Calculated properties

## 4H-SiC, doped with 10^18.3 cm⁻³ Al, grown at 1700 °C with anion share 1
VASP (PBEsol) results
log₁₀ of the hole density in cm⁻³: 17.67
acceptor ionisation energy: 0.160 eV
common logarithm of the compensating charge per cubic centimetre: 12.86
supersaturation expressed as a chemical potential difference: -1.20 eV

## Ni4ZnB4 in Pmmn, orthorhombic
r²SCAN results
atomic volume: 8.6 Å3/atom